Calculated properties

PtHg in P4/mmm / DFT-r2SCAN / formation enthalpy: 0.0 eV/atom
trigonal Ga1 Ge1 H1 Sr1 in No. 156 / DFT-PBE / formation enthalpy: -0.5 eV/atom